Within r2SCAN, MgPd$_5$P [No. 123] is found to have a cell volume per atom of 15 A^3/atom.
Within r²SCANh, GaAl$_2$B$_2$N$_5$ [No. 160] (-2.25% biaxial strain in the (0001) plane) is found to have a calculated lowest direct bandgap of 4.888 eV.